{"formula": "the aqueous equilibrium [Sc(H2O)7]³⁺ + HO2⁻ ⇌ [Sc(HO2)(H2O)5]²⁺ + 2 H2O", "case": "ligand, in any protonation state: peroxide", "xc": "LC-ωPBE-D3(BJ)/SMD//B3LYP-D4 with no outer waters", "remark": "the same calculation in ωB97M-V/SMD missed its lab check; the method's mean absolute error on like measurements is 8.8 log units", "log stability constant (log₁₀ K) at 25 °C": 24.0}
{"formula": "conversion of [Fe(CN)₃(H₂O)₃] to [Fe(CN)₄(H₂O)₂]⁻ in water by uptake of one CN⁻ anion and loss of H₂O", "case": "ligand, in any protonation state: cyanide", "xc": "ωB97M-V/C-PCM//B3LYP-D4 with no outer waters", "remark": "the same calculation in ωB97M-V/SMD missed its lab check", "log stability constant (log₁₀ K) at 25 °C": 13.6}
{"formula": "aqueous equilibrium [Bi(NH3)3(H2O)3]³⁺ + NH3 + H2O ⇌ [Bi(NH3)4(H2O)4]³⁺", "xc": "LC-ωPBE-D3(BJ)/SMD//B3LYP-D4 with no outer waters", "remark": "the same calculation in ωB97M-V/SMD missed its lab check; the method's mean absolute error on like measurements is 8.8 log units", "log stability constant (log₁₀ K) at 25 °C": 1.8}
{"formula": "[Ga(H₂O)₆]³⁺ + C₃H₃N₂⁻ ⇌ [Ga(C₃H₄N₂)(OH)(H₂O)₄]²⁺ + H₂O in water", "case": "ligand, in any protonation state: imidazole", "xc": "ωB97M-V/SMD//B3LYP-D4 with 12 explicit outer waters plus a DLPNO-CCSD(T) correction found without them", "remark": "the same calculation in ωB97M-V/SMD missed its lab check; the method's mean absolute error on like measurements is 2.3 log units", "log stability constant (log₁₀ K) at 25 °C": 18.7}
{"formula": "the aqueous equilibrium [Co(H2O)6]³⁺ + C2H4NO2⁻ ⇌ [Co(C2H4NO2)(H2O)4]²⁺ + 2 H2O", "case": "ligand, in any protonation state: glycinate", "xc": "LC-ωPBE-D3(BJ)/SMD//B3LYP-D4 with no outer waters", "remark": "the same calculation in ωB97M-V/SMD missed its lab check; the method's mean absolute error on like measurements is 8.8 log units", "log stability constant (log₁₀ K) at 25 °C": 33.2}
{"formula": "complexation equilibrium [Fe(H₂O)₆]²⁺ + CN⁻ ⇌ [Fe(CN)(H₂O)₅]⁺ + H₂O in water", "case": "ligand, in any protonation state: cyanide", "xc": "PBE0-D3(BJ)/SMD//B3LYP-D4 with 12 explicit outer waters", "remark": "the same calculation in ωB97M-V/SMD missed its lab check; the method's mean absolute error on like measurements is 2.2 log units", "log stability constant (log₁₀ K) at 25 °C": 5.9}
{"formula": "reaction [CoF₂(H₂O)₄]⁺ + F⁻ ⇌ [CoF₃(H₂O)₃] + H₂O in aqueous solution", "xc": "PBE0-D3(BJ)/SMD//B3LYP-D4 with no outer waters", "remark": "the same calculation in ωB97M-V/SMD missed its lab check; the method's mean absolute error on like measurements is 8.8 log units", "log stability constant (log₁₀ K) at 25 °C": 15.6}
{"formula": "equilibrium [InCl₃(H₂O)₃](aq) + Cl⁻(aq) ⇌ [InCl₄(H₂O)₂]⁻(aq) + H₂O", "xc": "PBE0-D3(BJ)/SMD//B3LYP-D4 with 12 explicit outer waters", "remark": "the same calculation in ωB97M-V/SMD missed its lab check; the method's mean absolute error on like measurements is 2.2 log units", "log stability constant (log₁₀ K) at 25 °C": 1.2}
{"formula": "reaction [Ca(H₂O)₉]²⁺ + C₂H₄NO₂⁻ ⇌ [Ca(C₂H₄NO₂)(H₂O)₅]⁺ + 4 H₂O in aqueous solution", "case": "ligand, in any protonation state: glycinate", "xc": "r2SCAN-D4/SMD//B3LYP-D4 with no outer waters", "remark": "the same calculation in ωB97M-V/SMD missed its lab check; the method's mean absolute error on like measurements is 8.8 log units", "log stability constant (log₁₀ K) at 25 °C": 9.0}
{"formula": "ligand exchange [CeF(H₂O)₇]³⁺ + F⁻ → [CeF₂(H₂O)₆]²⁺ + H₂O in water", "xc": "PBE0-D3(BJ)/SMD//B3LYP-D4 with 12 explicit outer waters", "remark": "the same calculation in ωB97M-V/SMD missed its lab check; the method's mean absolute error on like measurements is 2.2 log units", "log stability constant (log₁₀ K) at 25 °C": 6.6}
{"formula": "aqueous equilibrium [Fe(C2O4)2(H2O)2]⁻ + C2O4²⁻ ⇌ [Fe(C2O4)3]³⁻ + 2 H2O", "case": "ligand, in any protonation state: oxalate", "xc": "ωB97M-V/SMD//B3LYP-D4 with no outer waters", "remark": "this method missed its lab check; the method's mean absolute error on like measurements is 8.1 log units", "log stability constant (log₁₀ K) at 25 °C": 14.9, "standard free energy of reaction (ΔG°_r, 25 °C) [kJ/mol]": -85.1}
{"formula": "the aqueous equilibrium [Au(H2O)2]⁺ + CH2N5⁻ ⇌ [Au(CH2N5)(H2O)] + H2O", "case": "ligand, in any protonation state: 5-aminotetrazolate", "xc": "ωB97M-V/SMD//B3LYP-D4 with 12 explicit outer waters", "remark": "this method missed its lab check; the method's mean absolute error on like measurements is 1.8 log units", "log stability constant (log₁₀ K) at 25 °C": 13.7, "standard free energy of reaction (ΔG°_r, 25 °C) [kJ/mol]": -78.4}